Computed values

ZrPd14Au (P4/mmm, No. 123), neutral carbon in an interstitial position (C_i), 32-atom supercell, referenced to the pure elements / HSE06 hybrid DFT (remark: doubtful: it includes the strain energy of another functional's geometry) / formation energy: 0.17 eV
Ti5NbAl6 (Immm, No. 71), (001) slab, 5.9 Å thick / r²SCAN+SOC / vacuum work function: 4.09 eV
KLiZnTe2 (C2/m, No. 12), (100) slab, 6.0 Å thick / GGA-PBEsol / surface energy: 0.28 J/m2
YNb2Pd9 (P4/mmm), neutral Nb vacancy, 24-atom cell / HISS / N(E) within ~0.4 eV of EF: 0.179 states/eV per atom
TaMoNiAl (F-43m, No. 216), rhenium dopant on a molybdenum site (Re_Mo), 25% Re-doped / HSE06 hybrid DFT / N(E) within ~0.4 eV of EF: 0.254 states/eV per atom
K2CuAuCl2Br4 (I4/mmm, No. 139) / GGA-PBEsol / average volume per atom: 28.4 Å^3/atom
fergusonite LuNbO4 (C2/c), La substituting for Lu, 1 in 4 / r2SCAN meta-GGA / unit-cell parameter a: 7.142 Å / cell length b: 10.99 Å / lattice parameter c: 5.114 Å / average distance from the impurity site to the 8 nearest atoms: 2.454 Å / per-atom volume change ΔV/V0: 4.217 %
full-Heusler HfNi2Sn (Fm-3m) / HSE06 hybrid DFT / N(E) within ~0.4 eV of EF: 0.313 states/eV per atom
HfRuFeGa (F-43m, No. 216) / r2SCAN meta-GGA / average volume per atom: 14.5 Å^3/atom
Sn4AsTe2S (P2/m, No. 10), neutral tin vacancy defect (Vac_Sn) (next to 1 As, 2 S and 3 Te), 32-atom supercell, referenced to the pure elements / GGA-PBEsol / formation energy: 0.85 eV
In2AlP3 (C222_1, No. 20), tin dopant on an indium site (Sn_In) (site 1 of 2), 1/8 substitution / DFT-LDA (remark: doubtful: it includes the strain energy of another functional's geometry) / substitution energy: 1.09 eV
Y4ScAs5 (I4/m, No. 87), calcium dopant on a scandium site (Ca_Sc), 1/4 substitution / r2SCAN meta-GGA / N(E) within ~0.4 eV of EF: 0.131 states/eV per atom
Co3Ag2Cu2 (R3m, No. 160), (11-20) slab, 6.5 Å thick / r2SCAN meta-GGA / N(E) within ~0.2 eV of EF: 0.515 states/eV per atom / spin polarization ratio near the Fermi energy: -40.85 % / largest single-site spin moment (m_max): 2.115 μB
Ag2Al (C2/c, No. 15), (110) slab, 8.2 Å thick / r²SCAN+rVV10 (remark: doubtful: a label or description may not fit the structure that was computed) / vacuum work function: 4.31 eV
Rb2LiVS4 (Fddd, No. 70), (010) slab, 13.0 Å thick / DFT-LDA / conduction band minimum below the vacuum level: 3.82 eV
TaRu3Si2 (P4/mmm, No. 123) / r2SCAN meta-GGA / unit-cell parameter a: 2.916 Å / lattice parameter c: 9.477 Å / volumetric mass density: 11.14 g/cm3 / mean nearest-neighbor separation: 2.539 Å / avg. distance from Ru to its 13 NNs: 2.718 Å
orthorhombic LaTaO4, palladium dopant on a tantalum site (Pd_Ta), 12.5% Pd-doped / SOGGA / total spin magnetic moment of the cell: 1 μB
CaZrO3 (R3c, No. 161), (11-20) slab, 8.4 Å thick / MS1 (remark: doubtful: it includes the strain energy of another functional's geometry) / surface energy: 1.24 J/m2
wurtzite MgTe / mTASK / calculated width of the largest electronic gap close to EF: 5.365 eV / calculated energy gap between occupied and unoccupied states: 5.365 eV; vs lab value: band gap 3.49 eV (β, wurtzite, direct)
RbMnSe2 (I-4m2), neutral Mn vacancy, 36-atom cell / GGA-PBEsol / mean outward relaxation of the nearest neighbours around the defect: -0.005 Å / maximum host-atom displacement Δr_max: 0.254 Å
Nb2MoZn (P4/mmm, No. 123), (110) slab, 9.2 Å thick / r2SCAN meta-GGA / vacuum work function: 4.70 eV
NiAu4Cu5 (P4/mmm, No. 123), (110) slab, 4.1 Å thick / r²SCAN+rVV10 / N(E) within ~0.2 eV of EF: 0.544 states/eV per atom
Sr8Pd5Au (I-4, No. 82), silver dopant on a palladium site (Ag_Pd) (site 1 of 2), 5% Ag-doped / vdW-DF-cx / N(E) within ~0.4 eV of EF: 0.451 states/eV per atom
Sc2IrCo (Fm-3m, No. 225), neutral scandium vacancy defect (Vac_Sc), 32-atom simulation cell / GGA-PBEsol / N(E) within ~0.4 eV of EF: 0.510 states/eV per atom / largest single-site spin moment (m_max): 0.000 μB